DFT results

According to GGA-PBEsol, the H_i^{0} defect in monoclinic PtNiLa2O6 (C2/m) (30-atom cell, from the pure elements) (remark: not the ground state) has an E_form of 0.60 eV.
At the PET-OMat-S (machine-learned potential) level, tetragonal Pt2Si (I4/mmm) shows a G_VRH of 59.08 GPa, an aggregate Young's modulus Y (VRH) of 161.7 GPa, a C11 of 279.6 GPa, a C12 of 196.1 GPa, a C13 of 169.7 GPa and a C33 of 236.2 GPa.